Simulation summary

crystal & space group & method & remark & Hf$_{2}$TiSe$_{6}$–Hf$_{2}$TiS$_{6}$ mixing energy (R-3 endmembers as reference) [meV atom⁻¹] \\
\hline
Hf$_{2}$TiSeS$_{5}$ & P1, triclinic & optB86b-vdW & doubtful: it includes the strain energy of another functional's geometry & 0.813 \\